scalar-relativistic r2SCAN run on single gas-phase pair of neutral Rb and Re atoms, lowest electronic state found, interaction energy divided by the bare nuclear Coulomb repulsion (remark: not checked against measurements) finished: interatomic screening function at 0.35 Å separation = 0.0825, interatomic screening function at 0.4 Å separation = 0.0647, interatomic screening function at 0.45 Å separation = 0.0514, interatomic screening function at 0.5 Å separation = 0.0406, interatomic screening function at 0.6 Å separation = 0.0256, interatomic screening function at 0.7 Å separation = 0.0170
scalar-relativistic r2SCAN run on an isolated pair of neutral C and Cd atoms, lowest electronic state found, the interaction energy over the bare nuclei's repulsion (remark: not checked against measurements) finished: interatomic screening function at 0.15 Å separation = 0.343, interatomic screening function at 0.2 Å separation = 0.269, interatomic screening function at 0.25 Å separation = 0.211, interatomic screening function at 0.3 Å separation = 0.166, interatomic screening function at 0.35 Å separation = 0.132, interatomic screening function at 0.4 Å separation = 0.108
scalar-relativistic r2SCAN run on single gas-phase pair of neutral Ti and Cu atoms, lowest electronic state found, interaction energy divided by the bare nuclear Coulomb repulsion (remark: not checked against measurements) finished: interatomic screening function at 0.5 Å separation = 0.0606, interatomic screening function at 0.6 Å separation = 0.0376, interatomic screening function at 0.7 Å separation = 0.0243
scalar-relativistic r2SCAN run on single gas-phase pair of neutral Ne and Fe atoms, lowest electronic state found, interaction energy divided by the bare nuclear Coulomb repulsion (remark: not checked against measurements) finished: interatomic screening function at 0.45 Å separation = 0.0865, interatomic screening function at 0.5 Å separation = 0.0687, interatomic screening function at 0.6 Å separation = 0.0453, interatomic screening function at 0.7 Å separation = 0.0317, interatomic screening function at 0.8 Å separation = 0.0230, interatomic screening function at 0.9 Å separation = 0.0166
scalar-relativistic r2SCAN run on single gas-phase pair of neutral Ca and Sn atoms, lowest electronic state found, interaction energy divided by the bare nuclear Coulomb repulsion (remark: not checked against measurements) finished: interatomic screening function at 1.2 Å separation = 0.00630, interatomic screening function at 1.3 Å separation = 0.00466, interatomic screening function at 1.4 Å separation = 0.00342, interatomic screening function at 1.5 Å separation = 0.00250, interatomic screening function at 1.6 Å separation = 0.00182, interatomic screening function at 1.8 Å separation = 0.000960
scalar-relativistic r2SCAN run on single gas-phase pair of neutral Be and Re atoms, lowest electronic state found, interaction energy divided by the bare nuclear Coulomb repulsion (remark: not checked against measurements) finished: interatomic screening function at 0.15 Å separation = 0.306, interatomic screening function at 0.2 Å separation = 0.225, interatomic screening function at 0.25 Å separation = 0.171, interatomic screening function at 0.3 Å separation = 0.134, interatomic screening function at 0.35 Å separation = 0.107, interatomic screening function at 0.4 Å separation = 0.0851
scalar-relativistic r2SCAN run on single gas-phase pair of neutral Cl and Ar atoms, lowest electronic state found, interaction energy divided by the bare nuclear Coulomb repulsion (remark: not checked against measurements) finished: interatomic screening function at 2.8 Å separation = -1.15e-07, interatomic screening function at 3 Å separation = -2.06e-05
scalar-relativistic r2SCAN run on single gas-phase pair of neutral He and Te atoms, lowest electronic state found, interaction energy divided by the bare nuclear Coulomb repulsion (remark: not checked against measurements) finished: interatomic screening function at 1.4 Å separation = 0.00400, interatomic screening function at 1.5 Å separation = 0.00314, interatomic screening function at 1.6 Å separation = 0.00261, interatomic screening function at 1.8 Å separation = 0.00215, interatomic screening function at 2 Å separation = 0.00157, interatomic screening function at 2.2 Å separation = 0.000943
scalar-relativistic r2SCAN run on single gas-phase pair of neutral Zn and Re atoms, lowest electronic state found, interaction energy divided by the bare nuclear Coulomb repulsion (remark: not checked against measurements) finished: interatomic screening function at 0.8 Å separation = 0.0109, interatomic screening function at 0.9 Å separation = 0.00733
scalar-relativistic r2SCAN run on single gas-phase pair of neutral Sr and Pb atoms, lowest electronic state found, interaction energy divided by the bare nuclear Coulomb repulsion (remark: not checked against measurements) finished: interatomic screening function at 0.8 Å separation = 0.0128, interatomic screening function at 0.9 Å separation = 0.00896, interatomic screening function at 1 Å separation = 0.00635
scalar-relativistic r2SCAN run on single gas-phase pair of neutral B and Hf atoms, lowest electronic state found, interaction energy divided by the bare nuclear Coulomb repulsion (remark: not checked against measurements) finished: interatomic screening function at 0.15 Å separation = 0.307, interatomic screening function at 0.2 Å separation = 0.226, interatomic screening function at 0.25 Å separation = 0.171, interatomic screening function at 0.3 Å separation = 0.133, interatomic screening function at 0.35 Å separation = 0.105, interatomic screening function at 0.4 Å separation = 0.0837
scalar-relativistic r2SCAN run on single gas-phase pair of neutral Cl and Tc atoms, lowest electronic state found, interaction energy divided by the bare nuclear Coulomb repulsion (remark: not checked against measurements; r2SCAN's free Tc atom has a configuration that isn't the lowest in CCSD(T)) finished: interatomic screening function at 0.9 Å separation = 0.0152, interatomic screening function at 1 Å separation = 0.0104, interatomic screening function at 1.1 Å separation = 0.00721, interatomic screening function at 1.2 Å separation = 0.00497, interatomic screening function at 1.3 Å separation = 0.00336, interatomic screening function at 1.4 Å separation = 0.00219
scalar-relativistic r2SCAN run on an isolated pair of neutral Pt and Pb atoms, lowest electronic state found, the interaction energy over the bare nuclei's repulsion (remark: not checked against measurements; lacks spin-orbit coupling, which matters here) finished: interatomic screening function at 2 Å separation = -1.54e-05, interatomic screening function at 2.2 Å separation = -8.37e-05
scalar-relativistic r2SCAN run on an isolated pair of neutral Li and Hf atoms, lowest electronic state found, the interaction energy over the bare nuclei's repulsion (remark: not checked against measurements; lacks spin-orbit coupling, which matters here) finished: interatomic screening function at 2.2 Å separation = -6.15e-05, interatomic screening function at 2.4 Å separation = -0.000276
scalar-relativistic r2SCAN run on single gas-phase pair of neutral P and Pb atoms, lowest electronic state found, interaction energy divided by the bare nuclear Coulomb repulsion (remark: not checked against measurements) finished: interatomic screening function at 0.3 Å separation = 0.124, interatomic screening function at 0.35 Å separation = 0.0975, interatomic screening function at 0.4 Å separation = 0.0778, interatomic screening function at 0.45 Å separation = 0.0624, interatomic screening function at 0.5 Å separation = 0.0506, interatomic screening function at 0.6 Å separation = 0.0345
scalar-relativistic r2SCAN run on single gas-phase pair of neutral He and Ga atoms, lowest electronic state found, interaction energy divided by the bare nuclear Coulomb repulsion (remark: not checked against measurements) finished: interatomic screening function at 2.2 Å separation = 0.000551, interatomic screening function at 2.4 Å separation = 0.000323, interatomic screening function at 2.6 Å separation = 0.000188, interatomic screening function at 2.8 Å separation = 0.000109
scalar-relativistic r2SCAN run on an isolated pair of neutral Ni and Ag atoms, lowest electronic state found, the interaction energy over the bare nuclei's repulsion (remark: not checked against measurements) finished: interatomic screening function at 1.3 Å separation = 0.00234, interatomic screening function at 1.4 Å separation = 0.00155, interatomic screening function at 1.5 Å separation = 0.00100, interatomic screening function at 1.6 Å separation = 0.000612, interatomic screening function at 1.8 Å separation = 0.000148, interatomic screening function at 2 Å separation = -7.87e-05
scalar-relativistic r2SCAN run on single gas-phase pair of neutral Na and Cu atoms, lowest electronic state found, interaction energy divided by the bare nuclear Coulomb repulsion (remark: not checked against measurements) finished: interatomic screening function at 1.6 Å separation = 0.000828, interatomic screening function at 1.8 Å separation = 7.98e-05, interatomic screening function at 2 Å separation = -0.000383, interatomic screening function at 2.2 Å separation = -0.000671
scalar-relativistic r2SCAN run on single gas-phase pair of neutral Ca and Ir atoms, lowest electronic state found, interaction energy divided by the bare nuclear Coulomb repulsion (remark: not checked against measurements; lacks spin-orbit coupling, which matters here) finished: interatomic screening function at 1 Å separation = 0.00620, interatomic screening function at 1.1 Å separation = 0.00417, interatomic screening function at 1.2 Å separation = 0.00275, interatomic screening function at 1.3 Å separation = 0.00175, interatomic screening function at 1.4 Å separation = 0.00105, interatomic screening function at 1.5 Å separation = 0.000567
scalar-relativistic r2SCAN run on single gas-phase pair of neutral Ne and Ru atoms, lowest electronic state found, interaction energy divided by the bare nuclear Coulomb repulsion (remark: not checked against measurements) finished: interatomic screening function at 1.8 Å separation = 0.000731, interatomic screening function at 2 Å separation = 0.000367, interatomic screening function at 2.2 Å separation = 0.000191, interatomic screening function at 2.4 Å separation = 0.000102, interatomic screening function at 2.6 Å separation = 5.42e-05, interatomic screening function at 2.8 Å separation = 2.74e-05
scalar-relativistic r2SCAN run on an isolated pair of neutral K and Mo atoms, lowest electronic state found, the interaction energy over the bare nuclei's repulsion (remark: not checked against measurements) finished: interatomic screening function at 0.6 Å separation = 0.0434, interatomic screening function at 0.7 Å separation = 0.0309, interatomic screening function at 0.8 Å separation = 0.0219, interatomic screening function at 0.9 Å separation = 0.0152, interatomic screening function at 1 Å separation = 0.0108, interatomic screening function at 1.1 Å separation = 0.00788
scalar-relativistic r2SCAN run on an isolated pair of neutral S and In atoms, lowest electronic state found, the interaction energy over the bare nuclei's repulsion (remark: not checked against measurements) finished: interatomic screening function at 1.3 Å separation = 0.00373, interatomic screening function at 1.4 Å separation = 0.00253, interatomic screening function at 1.5 Å separation = 0.00161, interatomic screening function at 1.6 Å separation = 0.000901, interatomic screening function at 1.8 Å separation = -1.22e-05, interatomic screening function at 2 Å separation = -0.000470
scalar-relativistic r2SCAN run on single gas-phase pair of neutral O and P atoms, lowest electronic state found, interaction energy divided by the bare nuclear Coulomb repulsion (remark: not checked against measurements) finished: interatomic screening function at 0.1 Å separation = 0.523, interatomic screening function at 0.125 Å separation = 0.460, interatomic screening function at 0.15 Å separation = 0.408, interatomic screening function at 0.2 Å separation = 0.328, interatomic screening function at 0.25 Å separation = 0.263, interatomic screening function at 0.3 Å separation = 0.209
scalar-relativistic r2SCAN run on single gas-phase pair of neutral I and Cs atoms, lowest electronic state found, interaction energy divided by the bare nuclear Coulomb repulsion (remark: not checked against measurements) finished: interatomic screening function at 0.8 Å separation = 0.0155, interatomic screening function at 0.9 Å separation = 0.0113, interatomic screening function at 1 Å separation = 0.00833, interatomic screening function at 1.1 Å separation = 0.00625, interatomic screening function at 1.2 Å separation = 0.00478, interatomic screening function at 1.3 Å separation = 0.00369
scalar-relativistic r2SCAN run on single gas-phase pair of neutral K and Hg atoms, lowest electronic state found, interaction energy divided by the bare nuclear Coulomb repulsion (remark: not checked against measurements) finished: interatomic screening function at 2.2 Å separation = 0.000291, interatomic screening function at 2.4 Å separation = 0.000169, interatomic screening function at 2.6 Å separation = 9.15e-05, interatomic screening function at 2.8 Å separation = 4.26e-05, interatomic screening function at 3 Å separation = 1.27e-05, interatomic screening function at 3.25 Å separation = -7.76e-06
scalar-relativistic r2SCAN run on single gas-phase pair of neutral Te and Hg atoms, lowest electronic state found, interaction energy divided by the bare nuclear Coulomb repulsion (remark: not checked against measurements) finished: interatomic screening function at 0.4 Å separation = 0.0595, interatomic screening function at 0.45 Å separation = 0.0468, interatomic screening function at 0.5 Å separation = 0.0378, interatomic screening function at 0.6 Å separation = 0.0255, interatomic screening function at 0.7 Å separation = 0.0173, interatomic screening function at 0.8 Å separation = 0.0119
scalar-relativistic r2SCAN run on single gas-phase pair of neutral Tl and Pb atoms, lowest electronic state found, interaction energy divided by the bare nuclear Coulomb repulsion (remark: not checked against measurements) finished: interatomic screening function at 0.45 Å separation = 0.0401, interatomic screening function at 0.5 Å separation = 0.0312, interatomic screening function at 0.6 Å separation = 0.0201, interatomic screening function at 0.7 Å separation = 0.0135, interatomic screening function at 0.8 Å separation = 0.00920, interatomic screening function at 0.9 Å separation = 0.00638
scalar-relativistic r2SCAN run on single gas-phase pair of neutral Na and Xe atoms, lowest electronic state found, interaction energy divided by the bare nuclear Coulomb repulsion (remark: not checked against measurements) finished: interatomic screening function at 2 Å separation = 0.000975, interatomic screening function at 2.2 Å separation = 0.000562, interatomic screening function at 2.4 Å separation = 0.000324, interatomic screening function at 2.6 Å separation = 0.000191, interatomic screening function at 2.8 Å separation = 0.000115, interatomic screening function at 3 Å separation = 7.2e-05
scalar-relativistic r2SCAN run on single gas-phase pair of neutral Al and Au atoms, lowest electronic state found, interaction energy divided by the bare nuclear Coulomb repulsion (remark: not checked against measurements) finished: interatomic screening function at 0.6 Å separation = 0.0338, interatomic screening function at 0.7 Å separation = 0.0234, interatomic screening function at 0.8 Å separation = 0.0166, interatomic screening function at 0.9 Å separation = 0.0118, interatomic screening function at 1 Å separation = 0.00829, interatomic screening function at 1.1 Å separation = 0.00574
scalar-relativistic r2SCAN run on an isolated pair of neutral Fe and Ga atoms, lowest electronic state found, the interaction energy over the bare nuclei's repulsion (remark: not checked against measurements) finished: interatomic screening function at 1.2 Å separation = 0.00373, interatomic screening function at 1.3 Å separation = 0.00248, interatomic screening function at 1.4 Å separation = 0.00162, interatomic screening function at 1.5 Å separation = 0.00103, interatomic screening function at 1.6 Å separation = 0.000611, interatomic screening function at 1.8 Å separation = 0.000117
scalar-relativistic r2SCAN run on single gas-phase pair of neutral H and La atoms, lowest electronic state found, interaction energy divided by the bare nuclear Coulomb repulsion (remark: not checked against measurements; r2SCAN's free La atom has a configuration that isn't the lowest in CCSD(T)) finished: interatomic screening function at 0.45 Å separation = 0.104, interatomic screening function at 0.5 Å separation = 0.0884, interatomic screening function at 0.6 Å separation = 0.0644, interatomic screening function at 0.7 Å separation = 0.0464, interatomic screening function at 0.8 Å separation = 0.0329, interatomic screening function at 0.9 Å separation = 0.0230
scalar-relativistic r2SCAN run on single gas-phase pair of neutral W and Re atoms, lowest electronic state found, interaction energy divided by the bare nuclear Coulomb repulsion (remark: not checked against measurements; lacks spin-orbit coupling, which matters here) finished: interatomic screening function at 1.8 Å separation = -3.88e-05, interatomic screening function at 2 Å separation = -9.03e-05